{"formula": "Ti3Nb3SnSb", "sg": "R3", "xc": "DFT-PBEsol", "E_f [eV atom⁻¹]": -0.34}
{"formula": "NbW3Si8", "sg": "Cmmm", "xc": "DFT-PBE", "remark": "doubtful: it includes the strain energy of another functional's geometry", "E_f [eV atom⁻¹]": -0.36}
{"formula": "W2SbP2", "sg": "P63/mmc", "xc": "vdW-DF2", "remark": "doubtful: it includes the strain energy of another functional's geometry", "E_f [eV atom⁻¹]": 0.57}
{"formula": "Hf3Mo3C2N4", "sg": "P3m1", "xc": "optB86b-vdW", "E_f [eV atom⁻¹]": -0.82}
{"formula": "VSnS4", "sg": "P-3m1", "xc": "DFT-r2SCAN", "remark": "doubtful: it includes the strain energy of another functional's geometry", "E_f [eV atom⁻¹]": -0.69}
{"formula": "Fe3CoPt3", "sg": "Cm", "xc": "DFT-r2SCAN", "remark": "doubtful: it includes the strain energy of another functional's geometry", "E_f [eV atom⁻¹]": -0.19}
{"formula": "NaNbO2", "sg": "P-3m1", "xc": "SevenNet-0 (machine-learned potential)", "E_f [eV atom⁻¹]": -1.68}
{"formula": "ordered IrGe0.125Si0.875", "sg": "Cm", "xc": "MACE-MPA-0 (machine-learned potential)", "E_f [eV atom⁻¹]": -0.66}
{"formula": "ordered Zn0.75Cd0.25Te", "sg": "P63mc", "xc": "MACE-MPA-0 (machine-learned potential)", "E_f [eV atom⁻¹]": -0.49}
{"formula": "ordered Sn0.5Si0.5O2", "sg": "C2", "xc": "SCAN", "remark": "doubtful: it includes the strain energy of another functional's geometry", "E_f [eV atom⁻¹]": -2.22}
{"formula": "AgP2", "sg": "P21/c", "observed": "formation enthalpy -0.153 eV/atom", "xc": "DFT-PBEsol", "E_f [eV atom⁻¹]": -0.04}
{"formula": "BaPbPBr", "sg": "Pmm2", "xc": "DFT-r2SCAN", "E_f [eV atom⁻¹]": -0.97}
{"formula": "ordered Zr0.5Ti0.5N", "sg": "P4/mmm", "xc": "DFT-r2SCAN", "E_f [eV atom⁻¹]": -1.90}
{"formula": "Sr2NbRuO6", "sg": "I4/m", "xc": "MACE-MPA-0 (machine-learned potential)", "E_f [eV atom⁻¹]": -2.52}
{"formula": "SrAl2HfO6", "sg": "I-42m", "xc": "DFT-PBEsol", "E_f [eV atom⁻¹]": -3.07}
{"formula": "K6ZnTe4", "sg": "P63mc", "xc": "PET-MAD-S 1.6 (machine-learned potential)", "E_f [eV atom⁻¹]": -1.19}
{"formula": "Lu6ZnPbC2", "sg": "P4/mmm", "xc": "DFT-PBEsol", "E_f [eV atom⁻¹]": -0.52}
{"formula": "SbTe4", "sg": "P4/mcc", "xc": "DFT-PBEsol", "E_f [eV atom⁻¹]": 0.05}
{"formula": "ordered In0.5Ga0.5Sb0.5As0.5", "sg": "R3m", "xc": "MACE-MPA-0 (machine-learned potential)", "E_f [eV atom⁻¹]": -0.14}
{"formula": "CsRbGe2Br6", "sg": "Pm", "xc": "DFT-PBEsol", "E_f [eV atom⁻¹]": -1.20}
{"formula": "CdCl2", "sg": "R-3m", "observed": "formation enthalpy -392 kJ/mol (trigonal)", "xc": "PBE+D2", "remark": "doubtful: it includes the strain energy of another functional's geometry", "E_f [eV atom⁻¹]": -1.12}
{"formula": "LaAlSc2O6", "sg": "P-3m1", "xc": "MS2", "remark": "doubtful: it includes the strain energy of another functional's geometry", "E_f [eV atom⁻¹]": -3.11}
{"formula": "CaZnF4", "sg": "Cmmm", "xc": "SevenNet-l3i5 (machine-learned potential)", "E_f [eV atom⁻¹]": -3.13}
{"formula": "ordered GeSe0.5Te0.5", "sg": "P4/mmm", "xc": "DFT (LDA)", "remark": "doubtful: it includes the strain energy of another functional's geometry", "E_f [eV atom⁻¹]": -0.11}